First-principles data

(Mg, Nb)-codoped w-GaN with Mg on 16.7% and Nb on 8.33% of cation sites, zero pressure, one Ga36Mg8Nb4N48 SQS
functional: LDA
remark: not checked against measurements
electromechanical coupling factor kt²: 3.8 %